Simulation summary

Task: estimate the DFT-r2SCAN result for W diffusion via vacancies in dititanium nitride (#136) (on Ti's site, paired with a vacancy of Ti).
Answer: magnetic moment of W (at the transition state) 0.0 μB, relaxation volume (at the transition state) -1.9 Å³, shortest W-N distance (at the transition state) 2.00 Å and shortest W-Ti distance (at the transition state) 2.53 Å

Task: estimate the DFT-r2SCAN result for W replacing Ag at the coherent twin interface with (111) twin plane in silver (#225).
Answer: magnetic moment of W (on the site nearest the fault plane) 2.22 μB and magnetic moment of W (far from the fault) 2.10 μB

Task: estimate the RPBE on rescaled PBEsol geometries result for the W impurity on the (111) surface of copper (#225) (unreconstructed, with the B step (close-packed, with a triangular microfacet), on the vicinal (332) surface with terraces 11.7 Å wide, one W per 7.6 Å of step, with W attached to the step as an adatom).
Answer: magnetic moment of W 2.0 μB